Calculated properties

PET-OMat-S (machine-learned potential) gives tungsten molybdenum silicide (WMoSi) (P3m1) (remark: without LO-TO splitting) a highest optical phonon frequency at Γ of 370 cm⁻¹.

DFT (PBEsol) gives TiCa2SiO6 (P4/mmm) (remark: without LO-TO splitting) a highest optical phonon frequency at Γ of 839 cm⁻¹.

PET-OMat-S (machine-learned potential) gives ordered Cd0.5Hg0.5Se (P-4m2) (remark: without LO-TO splitting) a highest optical phonon frequency at Γ of 165 cm⁻¹.

PET-OMAD-S (machine-learned potential) gives ordered WGe0.2Si1.8 (Imm2) (remark: without LO-TO splitting) a highest optical phonon frequency at Γ of 436 cm⁻¹.

DFT (PBEsol) gives Ga2AlAs3 (Imm2) (remark: without LO-TO splitting) a highest optical phonon frequency at Γ of 356 cm⁻¹.

PET-OMat-S (machine-learned potential) gives the Ir-Cu-Al compound IrCu2Al3 (Fmm2) (remark: without LO-TO splitting) a highest optical phonon frequency at Γ of 392 cm⁻¹.

DFT (r2SCAN) gives zinc-blende AlP (F-43m) (+1.6% uniaxial strain along [110], other dimensions held) (remark: without LO-TO splitting) a highest optical phonon frequency at Γ of 434 cm⁻¹. As measured, unstrained AlP (zincblende, F-43m) has a zone-centre TO phonon of 54.5 meV.

DFT (PBEsol) gives WGe2 (I4/mmm) (remark: without LO-TO splitting) a highest optical phonon frequency at Γ of 273 cm⁻¹.